Simulation summary

- B4C [Cm], I on C's site, on the 2a site with 4 B neighbours at a mean 1.56 Å: DFT-r2SCAN (remark: this charge state isn't settled) d$_{NN}$(I–B) at q = -3 2.06 Å, displacement of I from the lattice site in charge state -3 0.56 Å